DFT results

PBEsol predicts that AuNiSb₂ (space group P-3m1) has a resistivity at 300 K of 11.6 μΩ cm.
PBEsol gives Si3C (space group P-4m2) (+0.8% biaxial strain in the (001) plane) (remark: doubtful) a resistivity at 300 K of 55.2 μΩ cm.
r2SCAN predicts that TiNiB (space group Cmcm) has a resistivity at 300 K of 17.3 μΩ cm.
PBEsol predicts that Zr2CN (space group Pmma) has a resistivity at 300 K of 31.4 μΩ cm.
r2SCAN predicts that Ca₂Cu₃Si (space group R-3m) has a resistivity at 300 K of 23.4 μΩ cm.
PBEsol gives Lu₂SnN (space group R-3m) a resistivity at 300 K of 16.9 μΩ cm.
r2SCAN gives Mg6GaSn (space group P4/mmm) a resistivity at 300 K of 8.7 μΩ cm.
PBEsol predicts that ZrTa5Pt2 (space group P-4m2) has a resistivity at 300 K of 106.7 μΩ cm.